r²SCAN predicts that an added carbon atom in amorphous Ir45Ta55 (one cell, ground-state site, nearest neighbors Ta at 2.09, 2.11, 2.16, 2.20, 2.27 and 2.34 Å, without ZPE correction) (remark: not checked against measurements; a learned potential made the glass) has a solution energy at the most stable site per atom, relative to diamond of -0.91 eV.
HSE06 gives near-interface C_O plus H in an a-HfO2/a-InGaZnO4 stack (d_int = 0.9 Å (in a-InGaZnO4, from interface #1)) (remark: one site in one model) a net spin polarization N↑ − N↓ in charge state +1 of 0.00 Bohr magnetons.
ωB97M-V//r²SCAN+rVV10 gives the reaction Zr(SCH3)4* + 4 H* (on O) → Zr vacancy holding 4 H + Zr(SCH3)4(g) at a top Zr atom (originally bonded to 6 O) on bare monoclinic ZrO2(-111) (1.33 nm² cell) (remark: not checked against measurements; a state may be metastable) a desorption energy of the volatile etch product of 5.41 eV.
r²SCAN predicts that an O atom (bonded to 3 Ga; 3.34 Å from the defect) at interstitial H (charge +1; as a hydroxyl; nearest metals Ga at 2.4 Å, Zn at 2.5 Å, Zn at 2.5 Å, Ga at 2.6 Å and Ga at 2.8 Å) in amorphous Ga-Zn oxide (Ga:Zn = 5:1) (remark: not checked against measurements; a learned potential made the glass; without the cell's charged background, about 0.2 eV higher per unit of positive charge; with the core hole its sign may differ) has an initial-state O 1s binding energy relative to the average for oxygen in the defect-free film of 0.65 eV and an initial-state oxygen 1s core-electron binding energy minus that of the same atom without the defect of 0.14 eV.
HSE06 gives a pair made of S substituting for N and Hf substituting for Al in AlN (minimum-energy configuration at every charge state) (remark: the pair may not be bound; not checked against measurements) a minimum eigenvalue of the elastic dipole tensor P(q = +2), electron chemical potential at the VBM (positive for a defect that expands the host) of 25.1 eV, an intermediate principal double-force moment of the defect (elastic dipole, positive = expansive), charge +2, Fermi level at the top of the valence band of 25.1 eV and a largest principal value of the elastic dipole tensor in charge state +2 with the Fermi level at the VBM (positive for lattice expansion) of 30.1 eV.
HSE06-D3(BJ)//r²SCAN+rVV10 gives the reaction O-H* + GaMe3 → O-GaMe2* + CH4 (first ligand exchange) on a-InGaZnO4 surface with an areal OH density of 6.9 × 10¹⁴ cm⁻² (cell area 1.16 nm²) (remark: not checked against measurements; one patch of a glass that a learned potential made) an E(pre-reaction complex) − E(surface) − E(gas-phase reactant) of -1.31 eV, an overall reaction energy ΔE (isolated reactants → isolated products) of -2.02 eV, a ΔE_rxn from separated reactants to products still adsorbed on the surface of -2.31 eV and an energy change on desorption of the product molecule (adsorbed → gas) of 0.28 eV.
HSE06 predicts that a Zn atom (bonded to 4 O at 1.92 to 2.20 Å; 2.9 Å from the defect's centre; 1.8 Å into the amorphous In3GaZn2O8 from the interface) at an In vacancy with added H (charge 0; 1.7 Å into the amorphous In3GaZn2O8 from the interface) in a stack of amorphous Al2O3/amorphous In3GaZn2O8 heterostructure (remark: one small model of the interface) has an IAO partial charge on Zn in the ground state of 1.52 e.
LAK on r²SCAN geometries gives an O atom (bonded to 3 In; to 4 In without the defect; 1.91 Å from the defect) at interstitial H (charge -1; as a hydroxyl; nearest metals In at 2.4 Å, Ga at 2.5 Å, In at 2.8 Å, In at 2.8 Å and In at 3.2 Å) in amorphous mixed oxide of indium, gallium and zinc in the atomic proportions 2:1:1 (remark: such values missed their lab check; a learned potential made the glass; it may ionize in a larger cell; metals trap two of the electrons, and in HSE06 such forms are almost never as stable as charge +1; includes a lasting rearrangement of the glass) an oxygen-17 quadrupolar coupling C_Q of 2.02 MHz.
PBEsol ΔSCF on r²SCAN+rVV10 geometries predicts that an S atom (in F3S; bonded to 3 F, and to O of the surface) of reacted SF4 (split into F3S (on O and Zr) and F (on Zr)) on bare (-111) surface of monoclinic ZrO2 (adsorbed at an areal density of 0.75/nm²) (remark: its lab check passed, but had no case like this; other products may be lower; less sure, as electrons probably drifted into a level that the hole pulls down) has a binding energy Eb of the sulfur 2p3/2 level with respect to the vacuum level of the surface without adsorbates (calibrated to one measured line) of 174.09 eV.
PBE0-D3(BJ)/SMD//B3LYP-D4 gives HF2⁻ attack on a SiF3-N(CH3)SiH3 cluster representing SiCN with Si–N bond rupture in aqueous medium (3 extra explicit H2O, [etchant] = 1 M, associative pathway) (remark: this method missed its lab check) a free energy of the pre-reaction complex with respect to the isolated reactants at 25 °C of 31.0 kJ mol⁻¹, a Gibbs free energy change at 25 °C from the separated reactants to transition state 1 (Si-F bond-forming step) of 38.6 kJ mol⁻¹, a free energy of intermediate 1 (adduct) at 25 °C with respect to the separated reactants of -5.5 kJ mol⁻¹, a Gibbs free energy of the second transition state (H transfer) relative to the separated reactants at 25 °C of 4.2 kJ mol⁻¹, a Gibbs free energy change from the separated reactants to the second intermediate, an adduct, at 25 °C of -16.2 kJ mol⁻¹ and a Gibbs energy ΔG of transition state 3 (silicon–oxygen bond formation) at 25 °C with respect to the reactants at infinite separation of -4.0 kJ mol⁻¹.
r²SCAN molecular dynamics gives one impact of a neutral 25 eV Ar atom on amorphous SiO2 with 4.1 Si-CH3 per nm² (incident along the normal, on a line that passes 0.98 Å from H 1.2 Å above the top and 1.54 Å from H 1.4 Å above the top, slab at 0 K, depths below the host's highest atom, negative above it) (remark: one trajectory, not a mean; a learned potential made the glass) a distance from the impinging particle to its closest neighbor after 45.2 fs of simulation time of 1.90 Å, a distance from the impinging particle to its closest neighbor after 47.5 fs of simulation time of 1.87 Å, a distance from the impinging particle to its closest neighbor after 124 fs of simulation time of 3.09 Å, a distance from the impinging particle to its closest neighbor after 255.5 fs of simulation time of 2.98 Å, a distance from the impinging particle to its closest neighbor after 389.3 fs of simulation time of 2.21 Å and a distance from the impinging particle to its closest neighbor after 567.9 fs of simulation time of 3.22 Å.
HSE06 at r²SCAN's lattice predicts that a pair made of Si substituting for Y and Ca substituting for Y in cubic Y2O3 (space group Ia-3) (C1-symmetric defect with net charge 0) has an average Si–O bond length over 4 bonds to the defect Si of 1.683 Å.
r²SCAN predicts that an O atom (bonded to 4 Zn; 3.41 Å from the defect) at interstitial H (charge +1; as a hydroxyl; nearest metals Zn at 2.4 Å, Zn at 2.4 Å, Zn at 2.5 Å, Zn at 2.6 Å and Zn at 2.8 Å) in amorphous Ga-Zn oxide (Ga:Zn = 1:5) (remark: such values missed their lab check; a learned potential made the glass; includes a lasting rearrangement of the glass; the sign means little, as η is near 1) has an oxygen-17 quadrupolar coupling C_Q of -2.05 MHz and an EFG asymmetry parameter η of 0.99.
HSE06 ΔSCF on HSE06+D3(BJ) geometries gives an O atom (bonded to 4 Hf at 2.02 to 2.71 Å; 2.3 Å from the defect's centre; 4.8 Å into the amorphous HfO2 from the interface) at an O vacancy (charge 0; 5.2 Å into the amorphous HfO2 from the interface) in a stack of monolayer WS2 capped with amorphous HfO2 (remark: atoms' shifts narrowly missed their lab check; one small model of the interface) an O 1s core-level shift with respect to the mean binding energy in the interior of a-HfO2 without the defect of 0.35 eV.
r²SCAN gives an O atom (bonded to 1 In and 2 Ga; 3.51 Å from the defect) at interstitial H (charge +1; as a hydroxyl; nearest metals Zn at 2.3 Å, In at 2.6 Å, Ga at 2.8 Å, Zn at 2.9 Å and Ga at 2.9 Å) in amorphous mixed oxide of indium, gallium and zinc in the atomic proportions 1:3:2 (remark: not checked against measurements; a learned potential made the glass; includes a lasting rearrangement of the glass; without the cell's charged background, about 0.2 eV higher per unit of positive charge; with the core hole its sign may differ) an initial-state O 1s binding energy relative to the average for oxygen in the defect-free film of 0.44 eV and an initial-state oxygen 1s core-electron binding energy minus that of the same atom without the defect of -0.17 eV.
rev-vdW-DF2 gives an ordered monolayer of the phosphonic acid C6H2F5O3P (R-PO(OH)2 → RPO3H* + ½ H2, R = pentafluorophenyl) on clean molybdenum (110) surface (packing density 3.58 molecules/nm², 2 per supercell) a mean count of surface attachment bonds of 3.5 per molecule and an average O–Mo bond length (molecule–surface) of 2.34 Å.